Computed values

AgGaO₂ (No. 33) by strained cells' levels (r2SCAN, without spin-orbit coupling) => electron DP constant 3.4 eV
Co₃Ge₃RhSn₃Te₆ (No. 148), temperature: 300, bands: hse06, carriers: electrons, doping: 19 by strained cells' levels (r2SCAN, without spin-orbit coupling) => electron DP constant 2.4 eV
AsBi₂In₂Na₂Sb₅ (No. 6) by strained cells' levels (r2SCAN, without spin-orbit coupling) => electron DP constant 3.1 eV
BiGeInSnTe₆ (No. 146), temperature: 900, bands: hse06, carriers: electrons, doping: 19 by strained cells' levels (r2SCAN, without spin-orbit coupling) => electron DP constant 1.2 eV
As₃Cd₂Ge₂P (No. 5) by strained cells' levels (r2SCAN, without spin-orbit coupling) => electron DP constant 7.4 eV
SeSn₄Te₃ (No. 6), temperature: 900, bands: hse06, carriers: electrons, doping: 19 by strained cells' levels (r2SCAN, without spin-orbit coupling) => electron DP constant 5.0 eV
CaSb2Te4 (R-3m) by strained cells' levels (r2SCAN, without spin-orbit coupling) => electron DP constant 3.5 eV
löllingite (As₂Fe) by strained cells' levels (r2SCAN, without spin-orbit coupling) => electron DP constant 1.6 eV
Cu₂O₃Pd₂ (No. 141), temperature: 900, bands: hse06, carriers: electrons, doping: 19 by strained cells' levels (r2SCAN, without spin-orbit coupling) => electron DP constant 5.4 eV
LiMoO2 (P-1) by strained cells' levels (r2SCAN, without spin-orbit coupling) => electron DP constant 2.3 eV
Cd₃MgTe₈ (No. 148), temperature: 900, bands: hse06, carriers: electrons, doping: 19 by strained cells' levels (r2SCAN, without spin-orbit coupling) => electron DP constant 1.3 eV
AsCdSb₃Zn (No. 76) by strained cells' levels (r2SCAN, without spin-orbit coupling) => electron DP constant 2.9 eV